First-principles data

At the DFT-r2SCAN level, MgRuB (space group Fddd, no. 70) shows a L* (CIELAB colour) of 76, an a* (CIELAB colour) of 0.00, a b* of 2 and a CIELAB chroma of 2.
At the DFT-r2SCAN level, ZnGa2Bi2 (space group P4/mbm, no. 127) shows a L* (CIELAB colour) of 94, an a* (CIELAB colour) of 0.00, a b* of 2 and a CIELAB chroma of 2.